Calculations on tetragonal ordered CdTe0.25Se0.75 (I-42m, tetragonal) with r²SCAN yield a V/N of 30 Å3/atom.